Calculated properties

According to DFT-PBE, Al1 B1 Ti2 [P63/mmc, hexagonal] (in the unit cell of Ti2AlC) has a density of states within about 0.2 eV of the Fermi level of 0.745 states/eV per atom.
At the DFT-PBEsol level, RuMo3N4 [P-6m2] (on the lattice of TaMo3N4) shows a density of states within about 0.2 eV of the Fermi level of 0.527 states/eV per atom.
According to AM05, Hg1 P1 Zn1 [F-43m, cubic] has a density of states within about 0.2 eV of the Fermi level of 0.562 states/eV per atom and a mean Fermi velocity of 6.994 10⁵ m/s.
At the DFT-PBEsol level, C2 Si1 Ta1 [P-6m2, hexagonal] shows a density of states within about 0.2 eV of the Fermi level of 0.410 states/eV per atom, a Drude plasma energy (mean over directions) of 6.200 eV, a Drude plasma energy (in the basal plane) of 6.077 eV, a Drude plasma energy (along c) of 6.439 eV, a resistivity times mean free path, ρλ (mean over directions) of 8.821 10⁻¹⁶ Ω m² and a resistivity times mean free path, ρλ (in the basal plane) of 9.067 10⁻¹⁶ Ω m².
According to DFT-PBE, C3 Hf2 Nb2 [I4/mmm, tetragonal] (in the unit cell of Nb2W2C3) has a density of states within about 0.2 eV of the Fermi level of 0.575 states/eV per atom.
According to DFT-r2SCAN, Al1 Cu3 [Pmmm, orthorhombic] (in the unit cell of NiCu3) has a density of states within about 0.2 eV of the Fermi level of 0.266 states/eV per atom, a Drude plasma energy (mean over directions) of 8.909 eV and a resistivity times mean free path, ρλ (mean over directions) of 7.138 10⁻¹⁶ Ω m².
At the RPBE level, B2 ZnAu [Pm-3m] shows a density of states within about 0.2 eV of the Fermi level of 0.232 states/eV per atom, a Drude plasma energy (mean over directions) of 9.275 eV and a resistivity times mean free path, ρλ (mean over directions) of 8.417 10⁻¹⁶ Ω m².
At the AM05 level, Zr2InN [P63/mmc] shows a density of states within about 0.2 eV of the Fermi level of 0.410 states/eV per atom.
According to MS2, Cu2 La1 [P6/mmm, hexagonal] (in the unit cell of LaGa2) has a density of states within about 0.2 eV of the Fermi level of 0.720 states/eV per atom and a mean Fermi velocity of 4.478 10⁵ m/s.
According to PBEsol+SOC, Ru2 W1 [I4/mmm, tetragonal] has a density of states within about 0.2 eV of the Fermi level of 1.229 states/eV per atom and a mean Fermi velocity of 4.065 10⁵ m/s.
According to DFT (LDA), CrB-type calcium monosilicide [Cmcm, orthorhombic] (at 8 GPa) has a density of states within about 0.2 eV of the Fermi level of 0.456 states/eV per atom.
According to DFT-PBEsol, Rh2 Sr1 [Fd-3m, cubic] has a density of states within about 0.2 eV of the Fermi level of 1.130 states/eV per atom, a Drude plasma energy (mean over directions) of 4.199 eV and a resistivity times mean free path, ρλ (mean over directions) of 9.546 10⁻¹⁶ Ω m².